La3YSe4 (Cmmm) by r²SCAN+rVV10 → ε_2 at 3 eV excluding the intraband (Drude) term 1.5, ε_2 at 5 eV excluding the intraband (Drude) term 6.7
Sc4Ag3Au2 (P-3m1) by r2SCAN meta-GGA → ε_2 at 3 eV excluding the intraband (Drude) term 9.3, ε_2 at 5 eV excluding the intraband (Drude) term 8.3
La6BiP2Se3 (C2/m) by r²SCAN+rVV10 → ε_2 at 0.5 eV excluding the intraband (Drude) term 35, ε_2 at 0.75 eV excluding the intraband (Drude) term 7.6, ε_2 at 1 eV excluding the intraband (Drude) term 2.9, ε_2 at 1.25 eV excluding the intraband (Drude) term 1.5, ε_2 at 1.5 eV excluding the intraband (Drude) term 1.1, ε_2 at 2 eV excluding the intraband (Drude) term 2.8
Li2RhH4 (I4/mmm) by r2SCAN meta-GGA → ε_2 at 0.5 eV excluding the intraband (Drude) term 0.00, ε_2 at 0.75 eV excluding the intraband (Drude) term 0.00, ε_2 at 1 eV excluding the intraband (Drude) term 0.00, ε_2 at 1.25 eV excluding the intraband (Drude) term 0.03, ε_2 at 1.5 eV excluding the intraband (Drude) term 1.0, ε_2 at 2 eV excluding the intraband (Drude) term 9.8
Hf8Pd3In (P4/mmm) by r2SCAN meta-GGA → ε_2 at 0.5 eV excluding the intraband (Drude) term 49, ε_2 at 0.75 eV excluding the intraband (Drude) term 31, ε_2 at 1 eV excluding the intraband (Drude) term 26, ε_2 at 1.25 eV excluding the intraband (Drude) term 25, ε_2 at 1.5 eV excluding the intraband (Drude) term 25, ε_2 at 2 eV excluding the intraband (Drude) term 25
YZr2Si2 (P4/mbm) by r2SCAN meta-GGA → ε_2 at 0.5 eV excluding the intraband (Drude) term 54, ε_2 at 0.75 eV excluding the intraband (Drude) term 38, ε_2 at 1 eV excluding the intraband (Drude) term 31, ε_2 at 1.25 eV excluding the intraband (Drude) term 20, ε_2 at 1.5 eV excluding the intraband (Drude) term 17, ε_2 at 2 eV excluding the intraband (Drude) term 19
SrCaPdAu (Amm2) by r2SCAN meta-GGA → ε_2 at 3 eV excluding the intraband (Drude) term 6.0, ε_2 at 5 eV excluding the intraband (Drude) term 4.2
Sc4AuInC2 (P-6m2) by r2SCAN meta-GGA → ε_2 at 3 eV excluding the intraband (Drude) term 9.8, ε_2 at 5 eV excluding the intraband (Drude) term 6.3
Ti3Co2Zn (P4/mmm) by r2SCAN meta-GGA → ε_2 at 3 eV excluding the intraband (Drude) term 24, ε_2 at 5 eV excluding the intraband (Drude) term 8.4
Sc2MgTi (P4/mmm) by r2SCAN meta-GGA → ε_2 at 0.5 eV excluding the intraband (Drude) term 69, ε_2 at 0.75 eV excluding the intraband (Drude) term 50, ε_2 at 1 eV excluding the intraband (Drude) term 37, ε_2 at 1.25 eV excluding the intraband (Drude) term 32, ε_2 at 1.5 eV excluding the intraband (Drude) term 24, ε_2 at 2 eV excluding the intraband (Drude) term 19
Sc2RuCu (Fm-3m) by r2SCAN meta-GGA → ε_2 at 0.5 eV excluding the intraband (Drude) term 12, ε_2 at 0.75 eV excluding the intraband (Drude) term 30, ε_2 at 1 eV excluding the intraband (Drude) term 41, ε_2 at 1.25 eV excluding the intraband (Drude) term 31, ε_2 at 1.5 eV excluding the intraband (Drude) term 25, ε_2 at 2 eV excluding the intraband (Drude) term 13
Sc2Hf2BiSb (I4mm) by r2SCAN meta-GGA → ε_2 at 0.5 eV excluding the intraband (Drude) term 62, ε_2 at 0.75 eV excluding the intraband (Drude) term 39, ε_2 at 1 eV excluding the intraband (Drude) term 19, ε_2 at 1.25 eV excluding the intraband (Drude) term 16, ε_2 at 1.5 eV excluding the intraband (Drude) term 15, ε_2 at 2 eV excluding the intraband (Drude) term 14